DFT results

## NH2 on acac-precovered Mo(321) (1.8 acac/nm²), 1.67 nm² cell, acac: acetylacetonate
optB88-vdW//rev-vdW-DF2 results
remark: the same calculation in rev-vdW-DF2 missed its lab check on clean surfaces; the layer has a lower arrangement that the search missed; the clean surface's cell may differ in width
ΔE_ads relative to the clean surface (positive = weaker adsorption): 0.05 eV

## HCOOH on Ru(10-15) with 1.2 dmpd nm⁻² preadsorbed, 1.69 nm² cell, dmpd: 2,4-dimethylpentadienyl
r2SCAN+rVV10//rev-vdW-DF2 results
remark: the same calculation in rev-vdW-DF2 missed its lab check on clean surfaces; an adsorbed state may be short-lived; the clean surface's cell may differ in width
ΔE_ads relative to the clean surface (positive = weaker adsorption): 0.14 eV

## SiHI2 on CH2CHCH2-precovered (2.9 nm⁻²) Ni-terminated δ-Ni2Si(100), b<a<c, simulation cell of 1.05 nm² in the surface plane
RPBE//rev-vdW-DF2 results
remark: the same calculation in rev-vdW-DF2 missed its lab check on clean surfaces; the layer rearranges into a higher form than its reference, and a lower one may exist; an adsorbed state may be short-lived
ΔE_ads relative to the clean surface (positive = weaker adsorption): 1.76 eV

## SiH2CH3 adsorbed on Si-terminated tetragonal WSi2(112) precovered with 16.9 F per nm², 1.24 nm² cell
rev-vdW-DF2 results
remark: this method missed its lab check on clean surfaces; the surface itself rearranges; the layer rearranges into a lower form than its reference; an adsorbed state may be short-lived; the layer has a lower arrangement that the search missed; may include a further rebuilding of the surface
ΔE_ads relative to the clean surface (positive = weaker adsorption): 1.19 eV